DFT results

## AlYTeO₆ (P3̄1c, #163)
r²SCAN results
κph,a (300 K, r2SCAN BTE): 12.63 W m⁻¹ K⁻¹
lattice thermal cond. κ_latt ∥ b (T = 300 K, r2SCAN, Boltzmann eq.): 12.63 W m⁻¹ K⁻¹
c-axis lattice thermal conductivity at 300 K from the Boltzmann transport equation with r2SCAN: 9.92 W m⁻¹ K⁻¹
phonon mean-free-path at a normalised accumulated thermal conductivity of 0.5 at 300 K (Peierls–Boltzmann equation, r²SCAN): 46.0 nm
mean κ_lat at 300 K with no phonon–isotope scattering (r2SCAN phonon BTE): 11.83 W m⁻¹ K⁻¹
Γ_4ph/Γ_total of heat-carrying phonons at 300 K (r2SCAN, BTE): 2.2 %

## Ga₃ZnCd₂As₃S₃ (Pmm2, #25), donors: 5, acceptors: 5, bias: 0.3
HSE06 with spin-orbit coupling results
calculated Eg^dir − Eg: 0.00 eV
n-region electron density-of-states mass mde: 0.14 m_e